r²SCAN gives AgAu5 [Amm2, no. 38] a CIE L* of 83, a CIELAB a* (+ red, − green) of 14, a b* of 13 and a CIE 1976 a,b chroma of 19.